We ran DFT-r2SCAN on Ca4Au2Ge (R-3m) and found that its Au 5d PDOS per atom integrated over occupied states is 9.8, its Au 5d-band center vs. E$_{F}$ (occupied states) is -4.90 eV, its Ge 4s PDOS per atom integrated over occupied states is 1.8, its Ge 4s-band center vs. E$_{F}$ (occupied states) is -8.12 eV, its Ge 4p PDOS per atom integrated over occupied states is 4.1 and its Ge 4p-band center vs. E$_{F}$ (occupied states) is -1.74 eV.
We ran DFT-HSE06 on MoErB4 (Pbam) (remark: 4f levels left out) and found that its calculated E$_{g}$ (direct) is 0.66 eV.
We ran DFT-r2SCAN on Sr$_{7}$Pt$_{3}$ (Pnma) and found that its Im ε$_{inter}$ at ħω = 3 eV is 4.4 and its Im ε$_{inter}$ at ħω = 5 eV is 3.4.
We ran DFT-r2SCAN on SrMgPd$_{2}$Ga$_{2}$ (P$\bar{3}$m1) and found that its E$_{form}$ is -0.70 eV per atom.